We ran PBEsol+DMFT at 600 K with a fixed double counting, paramagnetic on Al7CrTi24 [P-6m2] (double counting: fixed, bands: pbesol, kelvin: 600) and found that its paramagnetic DMFT band gap is 0.0 eV, its mass enhancement m*/m from DFT+DMFT is 1.50, its linear specific-heat coefficient γ (DMFT, per f.u.) is 78.1 mJ/(mol K²), its local magnetic moment at long times in dynamical mean-field theory is 2.23 Bohr magnetons and its DMFT instantaneous local magnetic moment is 3.02 Bohr magnetons. When MoMnLiO4F [C2/c] is calculated with r2SCAN meta-GGA, the calculated band gap E_g is 1.90 eV. We ran HSE06 hybrid DFT on Ca3Li5GeN5 [P1] and found that its calculated E_g (direct) is 2.88 eV. When In2CuGe2N5 [Pna2_1] is calculated with r2SCAN meta-GGA, the ρ is 6.53 g/cm3, the formation energy with respect to competing phases is 64 meV per atom and the cohesive energy of the solid is 4.09 eV atom⁻¹. When SbAsSe3 [P31] is calculated with r2SCAN+rVV10, the bulk elastic modulus is 16 GPa. We ran r2SCAN meta-GGA on NiHgLi4O3 [P4/mmm] and found that its volume is 10.5 Å3/atom. When VRu2O7 [Pnma] is calculated with r2SCAN+rVV10, the ρ is 5.37 g/cm3, the formation energy with respect to competing phases is 46 meV per atom, the cohesive energy of the solid is 5.40 eV atom⁻¹ and the electronic density of states at the Fermi level N(E_F) is 0.15 per eV per atom. When Hg2ZnS3 [P212121] is calculated with r2SCAN+rVV10, the net magnetic moment μ is 0.00 μ_B/atom.